DFT results

Within DFT (PBEsol), Co₂NiSi₃P₆ (C2, No. 5) (-2.4% biaxial strain in the (010) plane) (remark: without LO-TO splitting) is found to have a highest optical phonon frequency at Γ of 526 cm-1. Within GFN1-xTB (tight binding), In₂GaAlN₄ (P4̄2m, No. 111) (-1% biaxial strain in the (001) plane) is found to have a V/N of 14.6 Å3/atom.